Formula & Symmetry & Functional & Result \\
\hline
K$_{3}$Y$_{2}$NpTe$_{6}$ & C2/m, #12 & r²SCAN+rVV10 & electron density of states mass 0.91 m_e; effective density of conduction states at 300 K 2.2e+19 per cm³; distance to the next conduction band of its spin 0.15 eV; distance to the conduction bottom of the other spin 0.15 eV; hole mass 0.87 m_e; hole density of states mass 0.58 m_e \\
RbC$_{4}$N$_{5}$ & P2$_{1}$/c, #14 & r²SCAN & electron density of states mass 7.8 m_e; effective density of conduction states at 300 K 5.5e+20 per cm³; distance to the next conduction band 0.00 eV; hole mass 25 m_e; hole density of states mass 13 m_e; effective density of valence states at 300 K 1.2e+21 per cm³ \\
Pb2VO2F5 & P-1 & r²SCAN & electron density of states mass 8.0 m_e; effective density of conduction states at 300 K 5.7e+20 per cm³; distance to the next conduction band 0.05 eV; hole mass 2.9 m_e; hole density of states mass 3.5 m_e; effective density of valence states at 300 K 1.7e+20 per cm³ \\
AcMg$_{3}$P$_{3}$ & R-3, #148 & r²SCAN+rVV10 & electron density of states mass 2.4 m_e; effective density of conduction states at 300 K 9.1e+19 per cm³; distance to the next conduction band 0.45 eV; hole mass 0.72 m_e; hole density of states mass 0.86 m_e; effective density of valence states at 300 K 2e+19 per cm³ \\
CoPdF$_{6}$ & R-3, #148 & r²SCAN+U & electron density of states mass 8.9 m_e; effective density of conduction states at 300 K 6.7e+20 per cm³; distance to the next conduction band of its spin 0.17 eV; distance to the conduction bottom of the other spin 0.03 eV; hole mass 6.3 m_e; hole density of states mass 16 m_e \\
Ba$_{2}$SrBi$_{2}$ & P-3m1, #164 & r²SCAN+rVV10 & electron density of states mass 0.65 m_e; effective density of conduction states at 300 K 1.3e+19 per cm³; distance to the next conduction band 0.55 eV; hole mass 0.31 m_e; hole density of states mass 0.58 m_e; effective density of valence states at 300 K 1.1e+19 per cm³ \\
Rb$_{2}$CeUN$_{4}$ & P2/m, #10 & r²SCAN & electron density of states mass 3.7 m_e; effective density of conduction states at 300 K 1.8e+20 per cm³; distance to the next conduction band 0.19 eV; hole mass 1.2 m_e; hole density of states mass 1.8 m_e; effective density of valence states at 300 K 6.2e+19 per cm³ \\
BaCuP & I4$_{1}$md, #109 & r²SCAN & electron density of states mass 0.18 m_e; effective density of conduction states at 300 K 1.9e+18 per cm³; distance to the next conduction band 1.10 eV; hole mass 0.49 m_e; hole density of states mass 2.3 m_e; effective density of valence states at 300 K 8.5e+19 per cm³ \\
K$_{3}$Pm$_{2}$DyS$_{6}$ & C2/m, #12 & r²SCAN+rVV10 & electron density of states mass 1.4 m_e; effective density of conduction states at 300 K 4.1e+19 per cm³; distance to the next conduction band 0.45 eV; hole mass 0.92 m_e; hole density of states mass 1.7 m_e; effective density of valence states at 300 K 5.5e+19 per cm³ \\
Y$_{3}$VO$_{5}$(OH)$_{3}$ & P2$_{1}$/m, #11 & r²SCAN+U & electron density of states mass 3.8 m_e; effective density of conduction states at 300 K 1.8e+20 per cm³; distance to the next conduction band of its spin 0.00 eV; distance to the conduction bottom of the other spin 0.67 eV; hole mass 17 m_e; hole density of states mass 13 m_e \\
InAl$_{2}$P$_{3}$ & Cc, #9 & r²SCAN & electron density of states mass 0.48 m_e; effective density of conduction states at 300 K 8.4e+18 per cm³; distance to the next conduction band 0.53 eV; hole mass 0.61 m_e; hole density of states mass 1.6 m_e; effective density of valence states at 300 K 5e+19 per cm³ \\
SnNbO4 & Cm & r²SCAN & electron density of states mass 2.9 m_e; effective density of conduction states at 300 K 1.2e+20 per cm³; distance to the next conduction band 0.69 eV; hole mass 2.5 m_e; hole density of states mass 4.1 m_e; effective density of valence states at 300 K 2.1e+20 per cm³ \\
Rb$_{2}$TlNpO$_{6}$ & I4/mmm, #139 & r²SCAN & electron density of states mass 48 m_e; effective density of conduction states at 300 K 8.4e+21 per cm³; distance to the next conduction band 0.66 eV; hole mass 2.6 m_e; hole density of states mass 8.7 m_e; effective density of valence states at 300 K 6.4e+20 per cm³ \\
CsLi2BS3 & Pnma & r²SCAN & electron density of states mass 2.0 m_e; effective density of conduction states at 300 K 6.9e+19 per cm³; distance to the next conduction band 0.00 eV; hole mass 2.5 m_e; hole density of states mass 2.9 m_e; effective density of valence states at 300 K 1.2e+20 per cm³ \\
Bi$_{2}$V$_{3}$(PO$_{4}$)$_{6}$ & P1, #1 & r²SCAN+U & electron density of states mass 9.3 m_e; effective density of conduction states at 300 K 7.1e+20 per cm³; distance to the next conduction band of its spin 0.02 eV; distance to the conduction bottom of the other spin 0.88 eV; hole density of states mass 13 m_e; effective density of valence states at 300 K 1.2e+21 per cm³ \\
C$_{12}$H$_{12}$O$_{6}$P$_{2}$ & P2$_{1}$/c, #14 & r²SCAN+rVV10 & electron density of states mass 5.9 m_e; effective density of conduction states at 300 K 3.6e+20 per cm³; distance to the next conduction band 0.04 eV; hole mass 4.6 m_e; hole density of states mass 3.4 m_e; effective density of valence states at 300 K 1.6e+20 per cm³ \\
GaRuO$_{4}$ & P2$_{1}$/c, #14 & r²SCAN & electron density of states mass 7.1 m_e; effective density of conduction states at 300 K 4.7e+20 per cm³; distance to the next conduction band of its spin 0.00 eV; hole mass 3.2 m_e; hole density of states mass 11 m_e; effective density of valence states at 300 K 8.6e+20 per cm³ \\
NaFe(SeO$_{4}$)$_{2}$ & C2/m, #12 & r²SCAN+U & electron density of states mass 12 m_e; effective density of conduction states at 300 K 1.1e+21 per cm³; distance to the next conduction band of its spin 0.12 eV; hole mass 3.1 m_e; hole density of states mass 4.4 m_e; effective density of valence states at 300 K 2.3e+20 per cm³ \\
Tm₂CuB₄O₁₀ & P2₁/c & r²SCAN & electron density of states mass 10 m_e; effective density of conduction states at 300 K 7.9e+20 per cm³; distance to the next conduction band of its spin 0.00 eV; distance to the conduction bottom of the other spin 3.65 eV; hole mass 38 m_e; hole density of states mass 14 m_e \\
LiRhF$_{5}$ & C2/c, #15 & r²SCAN & electron density of states mass 14 m_e; effective density of conduction states at 300 K 1.3e+21 per cm³; distance to the next conduction band of its spin 0.00 eV; hole mass 7.5 m_e; hole density of states mass 18 m_e; effective density of valence states at 300 K 1.8e+21 per cm³ \\
Rb6AsP & P-6m2 & r²SCAN+rVV10 & electron density of states mass 0.15 m_e; effective density of conduction states at 300 K 1.5e+18 per cm³; distance to the next conduction band 2.17 eV; hole mass 2.6 m_e; hole density of states mass 5.1 m_e; effective density of valence states at 300 K 2.9e+20 per cm³ \\
PbPdIO$_{6}$ & C2, #5 & r²SCAN & electron density of states mass 3.1 m_e; effective density of conduction states at 300 K 1.4e+20 per cm³; distance to the next conduction band of its spin 0.29 eV; hole mass 3.1 m_e; hole density of states mass 2.9 m_e; effective density of valence states at 300 K 1.2e+20 per cm³ \\
BaMnMoO6 & P312 & r²SCAN+U & electron density of states mass 5.0 m_e; effective density of conduction states at 300 K 2.8e+20 per cm³; distance to the next conduction band of its spin 0.40 eV; distance to the conduction bottom of the other spin 0.47 eV; hole mass 3.0 m_e; hole density of states mass 2.8 m_e \\
IrS$_{2}$ & Pnma, #62 & r²SCAN & electron density of states mass 1.9 m_e; effective density of conduction states at 300 K 6.5e+19 per cm³; distance to the next conduction band 0.00 eV; hole mass 1.3 m_e; hole density of states mass 3.2 m_e; effective density of valence states at 300 K 1.4e+20 per cm³ \\
C7H10Cl3NO4 & P31 & r²SCAN+rVV10 & electron density of states mass 12 m_e; effective density of conduction states at 300 K 1e+21 per cm³; distance to the next conduction band 0.00 eV; hole mass 42 m_e; hole density of states mass 17 m_e; effective density of valence states at 300 K 1.7e+21 per cm³ \\
Rb$_{3}$AcPu$_{2}$O$_{9}$ & P-3m1, #164 & r²SCAN & electron density of states mass 12 m_e; effective density of conduction states at 300 K 1e+21 per cm³; distance to the next conduction band of its spin 0.00 eV; hole mass 6.6 m_e; hole density of states mass 7.7 m_e; effective density of valence states at 300 K 5.3e+20 per cm³ \\
LiMnPa$_{2}$Se$_{6}$ & R3, #146 & r²SCAN+rVV10 & electron density of states mass 34 m_e; effective density of conduction states at 300 K 5.1e+21 per cm³; distance to the next conduction band of its spin 0.00 eV; hole density of states mass 23 m_e; effective density of valence states at 300 K 2.7e+21 per cm³; distance to the next valence band of its spin 0.91 eV \\
Co$_{3}$Cr$_{4}$(PO$_{4}$)$_{6}$ & P-1, #2 & r²SCAN+U & electron density of states mass 6.5 m_e; effective density of conduction states at 300 K 4.1e+20 per cm³; distance to the next conduction band of its spin 0.00 eV; hole mass 7.2 m_e; hole density of states mass 8.0 m_e; effective density of valence states at 300 K 5.6e+20 per cm³ \\
ZrAs$_{2}$O$_{7}$ & Pnnm, #58 & r²SCAN & electron density of states mass 0.52 m_e; effective density of conduction states at 300 K 9.5e+18 per cm³; distance to the next conduction band 0.44 eV; hole mass 3.1 m_e; hole density of states mass 4.0 m_e; effective density of valence states at 300 K 2e+20 per cm³ \\
BaNi$_{2}$Sc$_{8}$O$_{15}$ & Cmc2$_{1}$, #36 & r²SCAN+U & electron density of states mass 16 m_e; effective density of conduction states at 300 K 1.6e+21 per cm³; distance to the next conduction band of its spin 0.00 eV; hole mass 38 m_e; hole density of states mass 18 m_e; effective density of valence states at 300 K 2e+21 per cm³ \\
CsGeSbBr$_{6}$ & P312, #149 & r²SCAN+rVV10 & electron density of states mass 0.82 m_e; effective density of conduction states at 300 K 1.9e+19 per cm³; distance to the next conduction band 0.34 eV; hole mass 18 m_e; hole density of states mass 17 m_e; effective density of valence states at 300 K 1.8e+21 per cm³ \\
RbKPaBr$_{6}$ & P-31c, #163 & r²SCAN+rVV10 & electron density of states mass 24 m_e; effective density of conduction states at 300 K 3e+21 per cm³; distance to the next conduction band of its spin 0.00 eV; distance to the conduction bottom of the other spin 0.40 eV; hole density of states mass 22 m_e; effective density of valence states at 300 K 2.6e+21 per cm³ \\